Calculated properties

compound & symmetry & functional & remark & energy of mixing from Sb4Se3Te3 and Sb4Se3S3 in the P-1 structure [meV/atom] \\
\hline
Sb4Se3TeS2 & Cm & LDA & doubtful: it includes the strain energy of another functional's geometry & -13.42 \\